DFT results

ruthenium [P6_3/mmc], in shear on (0001) along [2-1-10], other stresses relaxed by r2SCAN meta-GGA (remark: past the first instability in r2SCAN) → E_strain at shear strain γ = 10.5% 84.6 meV atom⁻¹, E_strain at shear strain γ = 14% 139.0 meV atom⁻¹, E_strain at shear strain γ = 15.9% 169.9 meV atom⁻¹, E_strain at shear strain γ = 17.5% 196.6 meV atom⁻¹, E_strain at shear strain γ = 18.4% 210.8 meV atom⁻¹, E_strain at shear strain γ = 19.2% 224.7 meV atom⁻¹